First-principles data

Ga4CoMn3 in P4/mmm by MACE-MPA-0 (machine-learned potential) => polycrystalline shear modulus in the Voigt-Reuss-Hill approximation 59.81 GPa, Hill-averaged Young's modulus 154.4 GPa, C11 200.1 GPa, C12 60.36 GPa, C13 105.7 GPa, C33 166.0 GPa